DFT results

## P63/mmc MoS2(0001) on P-43m Cu3NbS4(110)
r²SCAN+rVV10 with HSE06 band edges results
VBO (MoS$_2$ relative to Cu$_3$NbS$_4$): -0.323 eV
CBO (MoS$_2$ relative to Cu$_3$NbS$_4$): -1.46 eV

## BaSnO$_3$(100) on a V$_2$Se$_9$(110) substrate
r²SCAN+rVV10 with HSE06 band edges results
VBO (BaSnO$_3$ relative to V$_2$Se$_9$): -1.56 eV
CBO (BaSnO$_3$ relative to V$_2$Se$_9$): -0.507 eV

## MgO(100) on a FeGa$_3$(001) substrate
r²SCAN+rVV10 with HSE06 band edges results
VBO (MgO relative to FeGa$_3$): -3.29 eV
CBO (MgO relative to FeGa$_3$): 2.48 eV

## CaO(100) on a SrZrN$_2$(10-14) substrate
r²SCAN+rVV10 with HSE06 band edges results
VBO (CaO relative to SrZrN$_2$): -2.33 eV
CBO (CaO relative to SrZrN$_2$): 1.83 eV